PBE+D3(BJ) run on trigonal ordered Hf0.2Ti0.8Se2 (P-3m1), (0001) in-plane biaxial strain of +1.5%, no out-of-plane cell relaxation finished: DOS within ~0.4 eV of EF = 0.294 states/eV per atom, strain energy = 3.834 meV per atom, direction-averaged in-plane stress σip (positive for tension) = 2.035 GPa
r2SCAN meta-GGA run on hexagonal ZrMo2N3 (P6322), (11-20) plane strained biaxially by +1.2% finished: DOS within ~0.4 eV of EF = 0.392 states/eV per atom